Simulation summary

When NbN (phase not stated) is measured, the electron–phonon coupling constant is 0.95 (femtosecond pump-probe reflectivity).
Q: What does linear response in r2SCAN give for δ′-NbN?
A: The electron-phonon coupling λ is 0.18.

Task: estimate the linear response in r2SCAN result for Ti6Ge5 [Ibam, #72].
Answer: electron-phonon coupling λ 0.77